DFT results

When the polar Pca2₁ phase of HfO$_2$ with 6.25 cat.% Y and compensating vacancies on 1.56% of O sites, the Y filling adjacent cation planes perpendicular to b in turn (Hf$_{30}$Y$_2$O$_{63}$ simulation cell under stress-free conditions, homogeneous 180° switching with the roles of the ferroelectric and spacer layers reversed) is calculated with HSE06 on r2SCAN+rVV10 geometries (remark: another path to the same state is lower), the calculated band-gap energy (at the transition state) is 5.0 eV.
When Ni-doped tetragonal (P42/nmc) ZrO$_2$ with Ni on 3.12% of cation sites and compensating vacancies on 1.56% of O sites (relaxed lattice parameters and positions (zero stress), one Zr$_{31}$NiO$_{63}$ SQS, no configurational averaging) is calculated with PBEsol (remark: not checked against measurements), the calculated band-gap energy (counting any defect levels) is 1.4 eV.
When O-deficient orthorhombic Pca2_1 HfO$_2$ with uncompensated vacancies on 1.56% of the O sites (shift-across path via Pbcm (O crosses the cation planes), homogeneous reversal, Hf$_{32}$O$_{63}$ cell, zero stress) is calculated with HSE06 on r2SCAN+rVV10 geometries, the calculated band-gap energy (at the transition state) is 3.1 eV.
When SrTiO$_3$ perovskite (Cc phase under +0.5% (110) epitaxial strain) is calculated with LDA (remark: not checked against measurements; its symmetry isn't settled), the calculated band-gap energy is 2.0 eV.
We ran HSE06 on r2SCAN+rVV10 geometries on Si-doped polar orthorhombic (Pca2_1) ZrO$_2$ with Si on 6.25% of the cation sites and uncompensated vacancies on 1.56% of the O sites (relaxed lattice parameters and positions (zero stress), one Zr$_{30}$Si$_2$O$_{63}$ SQS, no configurational averaging) (remark: not checked against measurements) and found that its calculated band-gap energy (counting any defect levels) is 2.1 eV.
We ran HSE06 on r2SCAN+rVV10 geometries on monoclinic HfO$_2$ of space group P21/c doped with Al (12.5% of cation sites) and Ti (6.25% of cation sites), compensated by vacancies on 3.12% of O sites (relaxed lattice parameters and positions (zero stress), one Hf$_{26}$Al$_4$Ti$_2$O$_{62}$ SQS, no configurational averaging) (remark: not checked against measurements) and found that its calculated band-gap energy (counting any defect levels) is 4.6 eV.
When the polar Pca2₁ phase of Hf$_{0.5}$Zr$_{0.5}$O$_2$ with 18.8 cat.% Cr and compensating vacancies on 4.69% of O sites (relaxed lattice parameters and positions (zero stress), one Hf$_{13}$Zr$_{13}$Cr$_6$O$_{61}$ SQS, no configurational averaging) is calculated with LDA (remark: not checked against measurements), the calculated band-gap energy (counting any defect levels) is 0.7 eV.
When ZnO (wurtzite), Be content 25% of cation sites (fully relaxed, one Zn$_{36}$Be$_{12}$O$_{48}$ SQS, uniform switching through the layered hexagonal (P6_3/mmc) structure) is calculated with HSE06 on r2SCAN+rVV10 geometries, the calculated band-gap energy (at the transition state) is 3.4 eV.